Simulation summary

| Compound | Case | Theory | on-site magnetic moment of the solute [Bohr magnetons] | ΔM_tot (defective minus pristine cell) [Bohr magnetons] |
|---|---|---|---|---|
| ferrite (Fe) | iridium on a lattice site (IrFe) | RPBE | 0.5 | 0.1 |